r2SCAN+D3(BJ) gives C2Cl4N3P (space group Cmcm) (at 0.5 GPa) a hole conductivity effective mass (directional harmonic mean) of 1.702 m0.